Crystal & Space group & Case & Method & Result \\
\hline
lithium thiogallate (LiGaS2) & Pna21 & temperature: 600 K & DFT-r2SCAN & cutoff frequency for 50% of the phonon heat transport in 100 nm grains 64 cm-1; cutoff frequency for 90% of the phonon heat transport in 100 nm grains 131 cm-1 \\
α-terbium(III) sulfide & - & temperature: 300 K & DFT-r2SCAN & median speed of heat-carrying phonons along the lowest-κ direction 1.8 km/s; median phonon scattering time for heat-carrying modes in the direction of poorest heat conduction 12 ps \\
HoAsS & Pnma & at 600 K & DFT-r2SCAN & median speed of heat-carrying phonons along the lowest-κ direction 2.0 km/s; median phonon scattering time for heat-carrying modes in the direction of poorest heat conduction 9.9 ps \\
YScF6 & Fm-3m & - & DFT-r2SCAN & phonon cut-off frequency ν_max 631 cm-1; highest zone-centre LO frequency 626 cm-1; average phonon wavenumber 253 cm-1; first-moment Debye temperature 485 K; widest gap in the phonon density of states 86 cm-1; zero-point vibrational energy (ZPVE) 47.0 meV/atom \\